DFT results

Within HSE06 on r²SCAN geometries, an O atom (bonded to 1 In, 1 Ga and 1 Zn; 3.34 Å from the defect) at an O vacancy with one H 4.0 Å away (charge -1; as H on metal; the missing O was bonded to 2 Ga and 2 Zn; the metals nearest to the vacant site are Ga at 1.3 Å, Zn at 1.8 Å, Zn at 2.0 Å, Zn at 3.1 Å and Ga at 3.6 Å) in amorphous In-Ga-Zn oxide (In:Ga:Zn = 1:3:6) (remark: such values missed their lab check; a learned potential made the glass; metals trap two of the electrons, and in HSE06 such forms are almost never as stable as charge +1; includes a lasting rearrangement of the glass) is found to have a ¹⁷O quadrupole coupling constant (C_Q) of 5.11 MHz.

Within LAK on r²SCAN geometries, an O atom (bonded to 3 Ga; 2.83 Å from the defect) at an O vacancy holding two H (charge 0; as two H on metals; the missing O was bonded to 3 Ga; nearest metals Ga at 2.0 Å, Ga at 2.1 Å, Ga at 2.5 Å, Ga at 3.4 Å and In at 3.5 Å) in amorphous In-Ga-O with In:Ga = 1:5 (remark: such values missed their lab check; a learned potential made the glass) is found to have a ¹⁷O quadrupole coupling constant (C_Q) of 4.58 MHz.

Within LAK on r²SCAN geometries, an O atom (bonded to 1 In and 2 Zn; to 1 In and 3 Zn without the defect; 3.58 Å from the defect) at interstitial H (charge +1; as a hydroxyl; nearest metals In at 2.6 Å, In at 2.7 Å, In at 3.0 Å, In at 3.1 Å and In at 3.1 Å) in amorphous In-Zn-O with In:Zn = 2:1 (remark: such values missed their lab check; a learned potential made the glass; includes a lasting rearrangement of the glass) is found to have a ¹⁷O quadrupole coupling constant (C_Q) of 3.06 MHz.

An O atom (bonded to 1 Ga and 3 Zn; 3.72 Å from the defect) at an O vacancy holding one H (charge -1; as H on metal; the missing O was bonded to 3 In; nearest metals In at 1.9 Å, In at 2.2 Å, In at 2.2 Å, Zn at 3.5 Å and Zn at 3.5 Å) in amorphous In-Ga-Zn oxide (In:Ga:Zn = 3:1:2) was studied in HSE06 on r²SCAN geometries (remark: such values missed their lab check; a learned potential made the glass; it may ionize in a larger cell; metals trap two of the electrons, and in HSE06 such forms are almost never as stable as charge +1; includes a lasting rearrangement of the glass), where its ¹⁷O quadrupole coupling constant (C_Q) equals 4.00 MHz.

Within HSE06 on r²SCAN geometries, an O atom (bonded to 2 Ga and 1 Zn at 1.83 to 1.95 Å) (the higher in coupling of 2 such) in amorphous Ga-Zn oxide (Ga:Zn = 2:1) (defect-free, quenched sample 5) (remark: such values missed their lab check; a learned potential made the glass) is found to have a ¹⁷O quadrupole coupling constant (C_Q) of 5.57 MHz.

Within HSE06 on r²SCAN geometries, an O atom (bonded to 2 In and 2 Zn; 3.27 Å from the defect) at an O vacancy (charge +2; the missing O was bonded to 2 Ga and 2 Zn; nearest metals Ga at 2.1 Å, Zn at 2.2 Å, Zn at 2.3 Å, Ga at 2.4 Å and In at 3.4 Å) in a-InGaZnO$_4$ cooled at a rate of 3 × 10¹² K/s (remark: such values missed their lab check; a learned potential made the glass; the sign means little, as η is near 1) is found to have a ¹⁷O quadrupole coupling constant (C_Q) of 1.93 MHz.

An O atom (bonded to 2 Ga and 2 Zn at 1.87 to 2.28 Å) in amorphous Ga-Zn-O with Ga:Zn = 1:2 (quenched, defect-free, sample ID 6) was studied in HSE06 on r²SCAN geometries (remark: such values missed their lab check; a learned potential made the glass), where its ¹⁷O quadrupole coupling constant (C_Q) equals -4.79 MHz.

An O atom (bonded to 1 In and 3 Ga; 2.68 Å from the defect) at an O vacancy holding two H (charge 0; as two H on metals; the missing O was bonded to 1 In and 2 Ga; nearest metals Ga at 2.0 Å, Ga at 2.1 Å, In at 2.4 Å, In at 2.9 Å and Ga at 3.6 Å) in amorphous In-Ga oxide (In:Ga = 2:1) was studied in r2SCAN (remark: such values missed their lab check; a learned potential made the glass), where its ¹⁷O quadrupole coupling constant (C_Q) equals 2.22 MHz and its quadrupole asymmetry parameter η equals 0.41.

Within HSE06 on r²SCAN geometries, an O atom (bonded to 1 In, 1 Ga and 1 Zn at 1.92 to 2.14 Å) in amorphous In-Ga-Zn oxide (In:Ga:Zn = 2:1:1) (defect-free, quenched sample 8) (remark: such values missed their lab check; a learned potential made the glass) is found to have a ¹⁷O quadrupole coupling constant (C_Q) of 5.76 MHz.

Within HSE06 on r²SCAN geometries, an O atom (bonded to 1 In and 2 Ga at 1.88 to 2.23 Å) in amorphous In-Ga-O with In:Ga = 1:1 (quenched, defect-free, sample ID 5) (remark: such values missed their lab check; a learned potential made the glass) is found to have a ¹⁷O quadrupole coupling constant (C_Q) of 5.26 MHz.

An O atom (neighbours Ga at 1.92 Å (which has 4 O), Ga at 1.95 Å (5 O), In at 2.19 Å (6 O), Zn at 2.39 Å (4 O); 2.42 Å from the defect) at interstitial H (charge -1; as H on metal; nearest metals Zn at 1.7 Å, Ga at 2.0 Å, In at 2.2 Å, In at 2.3 Å and Zn at 2.9 Å) in amorphous In-Ga-Zn oxide (In:Ga:Zn = 2:3:1) was studied in LAK on r²SCAN geometries (remark: such values missed their lab check; a learned potential made the glass; usually not the lowest form at this charge), where its ¹⁷O quadrupole coupling constant (C_Q) equals 4.42 MHz and its quadrupole asymmetry parameter η equals 0.66.

Within r2SCAN, an O atom (bonded to 2 In and 2 Zn at 1.90 to 2.31 Å) in amorphous In-Zn-O with In:Zn = 1:2 (quenched, defect-free, sample ID 6) (remark: such values missed their lab check; a learned potential made the glass) is found to have a ¹⁷O quadrupole coupling constant (C_Q) of -2.13 MHz and a quadrupole asymmetry parameter η of 0.29.

Within r2SCAN, an O atom (bonded to 1 In and 3 Zn; 2.93 Å from the defect) at an O vacancy (charge +2; the missing O was bonded to 1 In and 3 Zn; nearest metals Zn at 2.1 Å, Zn at 2.1 Å, In at 2.5 Å, Zn at 2.8 Å and In at 3.3 Å) in amorphous In-Zn-O with In:Zn = 1:3 (remark: such values missed their lab check; a learned potential made the glass) is found to have a ¹⁷O quadrupole coupling constant (C_Q) of -2.77 MHz and a quadrupole asymmetry parameter η of 0.55.

An O atom (bonded to 2 Ga and 1 Zn; 2.58 Å from the defect) at an O vacancy holding one H (charge +1; as H on metal; the missing O was bonded to 3 Ga; nearest metals Ga at 1.6 Å, Ga at 1.9 Å, Ga at 2.3 Å, Ga at 3.2 Å and Ga at 3.6 Å) in amorphous Ga-Zn oxide (Ga:Zn = 5:1) was studied in LAK on r²SCAN geometries (remark: such values missed their lab check; a learned potential made the glass; includes a lasting rearrangement of the glass), where its ¹⁷O quadrupole coupling constant (C_Q) equals -3.07 MHz.

Within r2SCAN, an O atom (bonded to 3 In; 1.67 Å from the defect) at interstitial H (charge -1; as a hydroxyl; nearest metals In at 2.5 Å, In at 2.6 Å, In at 2.8 Å, In at 2.8 Å and In at 3.0 Å) in amorphous-phase In$_2$O$_3$ (remark: such values missed their lab check; a learned potential made the glass; it may ionize in a larger cell; metals trap two of the electrons, and in HSE06 such forms are almost never as stable as charge +1; includes a lasting rearrangement of the glass) is found to have a ¹⁷O quadrupole coupling constant (C_Q) of 3.39 MHz and a quadrupole asymmetry parameter η of 0.65.

Within LAK on r²SCAN geometries, an O atom (of a hydroxyl; neighbours In at 2.19 Å (which has 5 O), In at 2.22 Å (6 O), In at 2.44 Å (6 O); H at 0.984 Å; 0.98 Å from the defect) at interstitial H (charge -1; as a hydroxyl; nearest metals In at 2.5 Å, In at 2.6 Å, In at 2.6 Å, In at 2.8 Å and In at 2.9 Å) in amorphous In-Zn-O with In:Zn = 5:1 (remark: such values missed their lab check; a learned potential made the glass; it may ionize in a larger cell; metals trap two of the electrons, and in HSE06 such forms are almost never as stable as charge +1) is found to have a ¹⁷O quadrupole coupling constant (C_Q) of -4.69 MHz and a quadrupole asymmetry parameter η of 0.39.

An O atom (bonded to 2 In and 1 Ga; 3.12 Å from the defect) at an O vacancy (charge 0; the missing O was bonded to 1 In and 2 Ga; nearest metals Ga at 1.5 Å, In at 1.9 Å, Ga at 2.4 Å, In at 3.2 Å and Ga at 3.6 Å) in amorphous In-Ga-O with In:Ga = 1:2 was studied in r2SCAN (remark: such values missed their lab check; a learned potential made the glass), where its ¹⁷O quadrupole coupling constant (C_Q) equals 5.06 MHz and its quadrupole asymmetry parameter η equals 0.76.

An O atom (bonded to 1 Ga and 2 Zn; 3.07 Å from the defect) at an O vacancy holding one H (charge -1; as H on metal; the missing O was bonded to 1 Ga and 2 Zn; nearest metals Ga at 1.7 Å, Zn at 2.0 Å, Zn at 2.3 Å, Zn at 2.8 Å and Ga at 3.6 Å) in amorphous Ga-Zn-O with Ga:Zn = 1:1 was studied in HSE06 on r²SCAN geometries (remark: such values missed their lab check; a learned potential made the glass; it may ionize in a larger cell; metals trap two of the electrons), where its ¹⁷O quadrupole coupling constant (C_Q) equals 3.76 MHz.

An O atom (bonded to 1 In and 2 Ga; 3.24 Å from the defect) at an O vacancy holding one H (charge -1; as H on metal; the missing O was bonded to 2 In, 1 Ga and 1 Zn; nearest metals In at 1.7 Å, Ga at 1.8 Å, Zn at 2.3 Å, In at 2.5 Å and Zn at 3.8 Å) in In-Ga-Zn oxide (amorphous, 4:1:1 metal atomic ratio) was studied in HSE06 on r²SCAN geometries (remark: such values missed their lab check; a learned potential made the glass; metals trap two of the electrons, and in HSE06 such forms are almost never as stable as charge +1), where its ¹⁷O quadrupole coupling constant (C_Q) equals 5.75 MHz.

An O atom (bonded to 2 Ga and 1 Zn; 2.58 Å from the defect) at interstitial H (charge -1; as H on metal; nearest metals Ga at 1.6 Å, Ga at 2.7 Å, Zn at 2.7 Å, Zn at 3.0 Å and Zn at 3.3 Å) in amorphous In-Ga-Zn oxide (In:Ga:Zn = 1:2:1) was studied in HSE06 on r²SCAN geometries (remark: such values missed their lab check; a learned potential made the glass; usually not the lowest form at this charge), where its ¹⁷O quadrupole coupling constant (C_Q) equals 4.79 MHz.

An O atom (bonded to 2 Ga and 1 Zn at 1.82 to 1.97 Å) in In-Ga-Zn oxide (amorphous, 2:1:3 metal atomic ratio) (quenched, defect-free, sample ID 6) was studied in HSE06 on r²SCAN geometries (remark: such values missed their lab check; a learned potential made the glass), where its ¹⁷O quadrupole coupling constant (C_Q) equals 5.55 MHz.

Within LAK on r²SCAN geometries, an O atom (bonded to 3 Ga; 2.44 Å from the defect) at interstitial H (charge -1; as a hydroxyl; nearest metals Ga at 2.4 Å, Ga at 2.5 Å, Ga at 2.6 Å, Ga at 2.6 Å and Ga at 2.9 Å) in amorphous-phase Ga$_2$O$_3$ (remark: such values missed their lab check; a learned potential made the glass; metals trap two of the electrons; includes a lasting rearrangement of the glass) is found to have a ¹⁷O quadrupole coupling constant (C_Q) of 5.66 MHz.

An O atom (of a hydroxyl; neighbours In at 2.20 Å (which has 5 O), In at 2.22 Å (5 O), In at 2.40 Å (6 O); H at 1.003 Å; 1.0 Å from the defect) at interstitial H (charge +1; as a hydroxyl; nearest metals In at 2.6 Å, Ga at 2.7 Å, In at 2.7 Å, In at 2.8 Å and In at 2.8 Å) in In-Ga-Zn oxide (amorphous, 3:1:1 metal atomic ratio) was studied in r2SCAN (remark: such values missed their lab check; a learned potential made the glass; the sign means little, as η is near 1), where its ¹⁷O quadrupole coupling constant (C_Q) equals -3.30 MHz and its quadrupole asymmetry parameter η equals 0.99.

Within r2SCAN, an O atom (bonded to 1 In, 1 Ga and 1 Zn at 1.82 to 2.11 Å) in amorphous In-Ga-Zn oxide (In:Ga:Zn = 1:4:1) (defect-free, quenched sample 5) (remark: such values missed their lab check; a learned potential made the glass) is found to have a ¹⁷O quadrupole coupling constant (C_Q) of 5.32 MHz and a quadrupole asymmetry parameter η of 0.29.

An O atom (bonded to 3 In and 1 Zn; 3.22 Å from the defect) at interstitial H (charge +1; as a hydroxyl; nearest metals Zn at 2.4 Å, In at 2.5 Å, In at 2.6 Å, In at 2.7 Å and In at 3.0 Å) in amorphous In-Ga-Zn oxide (In:Ga:Zn = 5:1:6) was studied in LAK on r²SCAN geometries (remark: such values missed their lab check; a learned potential made the glass; the structure isn't a minimum in HSE06; the sign means little, as η is near 1), where its ¹⁷O quadrupole coupling constant (C_Q) equals -1.93 MHz.

Within LAK on r²SCAN geometries, an O atom (bonded to 2 In and 1 Zn; 3.48 Å from the defect) at an O vacancy (charge 0; the missing O was bonded to 1 In and 3 Zn; nearest metals In at 1.5 Å, Zn at 1.9 Å, Zn at 2.2 Å, Zn at 2.9 Å and Zn at 3.3 Å) in amorphous In-Zn-O with In:Zn = 1:1 (remark: such values missed their lab check; a learned potential made the glass) is found to have a ¹⁷O quadrupole coupling constant (C_Q) of 4.68 MHz.

Within LAK on r²SCAN geometries, an O atom (bonded to 3 In; 3.94 Å from the defect) at interstitial H (charge +1; as a hydroxyl; nearest metals Ga at 2.5 Å, In at 2.6 Å, In at 2.9 Å, In at 3.0 Å and In at 3.1 Å) in amorphous In-Ga oxide (In:Ga = 3:1) (remark: such values missed their lab check; a learned potential made the glass) is found to have a ¹⁷O quadrupole coupling constant (C_Q) of 4.38 MHz.

Within HSE06 on r²SCAN geometries, an O atom (bonded to 1 In and 3 Zn at 1.93 to 2.32 Å) in amorphous In-Zn oxide (In:Zn = 1:5) (defect-free, quenched sample 6) (remark: such values missed their lab check; a learned potential made the glass) is found to have a ¹⁷O quadrupole coupling constant (C_Q) of 2.05 MHz.

Within r2SCAN, an O atom (bonded to 1 Ga and 2 Zn; 2.92 Å from the defect) at an O vacancy holding two H (charge 0; as two H on metals; the missing O was bonded to 4 Zn; nearest metals Zn at 1.6 Å, Zn at 2.1 Å, Zn at 2.1 Å, Zn at 2.7 Å and Zn at 3.5 Å) in amorphous Ga-Zn-O with Ga:Zn = 1:5 (remark: such values missed their lab check; a learned potential made the glass; includes a lasting rearrangement of the glass) is found to have a ¹⁷O quadrupole coupling constant (C_Q) of 5.66 MHz and a quadrupole asymmetry parameter η of 0.28.

Within r2SCAN, an O atom (bonded to 2 In and 2 Zn; 3.68 Å from the defect) at an O vacancy (charge +2; the missing O was bonded to 2 In, 1 Ga and 1 Zn; nearest metals Ga at 2.0 Å, In at 2.1 Å, Zn at 2.2 Å, In at 2.2 Å and In at 3.4 Å) in amorphous In-Ga-Zn oxide (In:Ga:Zn = 3:2:1) (remark: such values missed their lab check; a learned potential made the glass) is found to have a ¹⁷O quadrupole coupling constant (C_Q) of -1.69 MHz and a quadrupole asymmetry parameter η of 0.55.

Within r2SCAN, an O atom (bonded to 2 In, 1 Ga and 1 Zn; to 1 In, 1 Ga and 2 Zn without the defect; 1.74 Å from the defect) at an O vacancy holding one H (charge +1; as H on metal; the missing O was bonded to 2 In and 2 Zn; nearest metals In at 1.9 Å, Zn at 2.0 Å, Zn at 2.4 Å, In at 2.6 Å and Ga at 3.5 Å) in In-Ga-Zn oxide (amorphous, 5:1:3 metal atomic ratio) (remark: such values missed their lab check; a learned potential made the glass; the sign means little, as η is near 1) is found to have a ¹⁷O quadrupole coupling constant (C_Q) of 2.46 MHz and a quadrupole asymmetry parameter η of 0.92.

Within HSE06 on r²SCAN geometries, an O atom (bonded to 1 Ga and 2 Zn; 3.93 Å from the defect) at interstitial H (charge +1; as a hydroxyl; nearest metals Ga at 2.4 Å, Zn at 2.5 Å, Ga at 2.7 Å, Zn at 2.8 Å and In at 2.9 Å) in In-Ga-Zn oxide (amorphous, 1:1:2 metal atomic ratio) (remark: such values missed their lab check; a learned potential made the glass) is found to have a ¹⁷O quadrupole coupling constant (C_Q) of 5.60 MHz.